First-principles data

| Crystal | Space group | System | Method | Remark | Result |
|---|---|---|---|---|---|
| Ru4Pt3 | I4/mmm | (110) surface, 9.5 Å film | DFT-r2SCAN | - | surface formation energy 2.83 J/m² |
| CaTi2O5 (calcium titanium oxide) | No. 2 | - | DFT-r2SCAN | - | cell volume per atom 12.4 Å3/atom |
| Ag-Cu-Al compound AgCu2Al | No. 59 | (100) surface plane, 6.4 Å film | DFT-PBEsol | doubtful | N(E) within ~0.2 eV of E_F 0.440 states/eV per atom |
| BeZnSn2As4 (beryllium zinc tin arsenide) | No. 82 | - | HISS+SOC | - | calculated lowest direct band-gap energy E_dir 1.347 eV |
| HfTiMo2N2 | Pm | neutral Hf-on-Ti antisite, 24-atom cell, from the pure elements | SevenNet-0 (machine-learned potential) | - | defect formation enthalpy ΔH_f 0.28 eV |
| Zr-Ta-Mo compound ZrTa5Mo6 | No. 71 | (001) surface plane, 13.6 Å film | PET-OMat-S (machine-learned potential) | - | surface formation energy 2.61 J/m² |
| Y-Ir-Ni compound Y2IrNi | No. 225 | (110) surface plane, 7.1 Å film | DFT-HSE06 | - | work function φ 3.37 eV |
| Pt-Pd-Zn compound Pt5PdZn4 | No. 123 | - | PET-OMat-S (machine-learned potential) | - | polycrystalline shear modulus in the Voigt-Reuss-Hill approximation 60.61 GPa; Hill-averaged Young's modulus 163.2 GPa; C11 278.8 GPa; C12 106.1 GPa; C13 151.6 GPa; C33 214.1 GPa |
| Ce2U2B3C5 | No. 25 | - | MS-B86bl | doubtful: it includes the strain energy of another functional's geometry | ΔH_mix relative to U4B3C5 (Pmm2) and Ce4B3C5 (Pmm2) 10.78 meV per atom |
| Ti-Ni-Al compound TiNiAl2 | No. 156 | Al_Ti^×, 36-atom cell, from the pure elements | r²SCAN+rVV10 | - | defect formation enthalpy ΔH_f -0.50 eV |
| Sm3YRh4 | Im-3m | - | DFT-PBEsol | - | net magnetic moment μ 2.03 Bohr magnetons per atom |
| InGa7Sb8 (indium gallium antimonide) | No. 8 | As_Sb (site 8 of 8), 1 in 24 | r²SCANh | - | calculated largest energy gap near the Fermi level 0.492 eV; calculated occupied-unoccupied gap 0.492 eV |
| HgZnSeTe | No. 31 | (010) surface plane, 8.7 Å film | DFT-r2SCAN | - | surface formation energy 0.15 J/m² |
| α′-Ga2S3 | No. 9 | Au_Ga (site 1 of 2), 1 in 24 | DFT-PBEsol | - | substitution energy E_sub 3.12 eV |
| VNiGe (vanadium nickel germanide) | No. 11 | (100) surface plane, 10.9 Å film | DFT-r2SCAN | - | surface formation energy 1.74 J/m² |
| NiAu2 | I4/mmm | - | DFT-PBEsol | - | cell volume per atom 14.8 Å3/atom |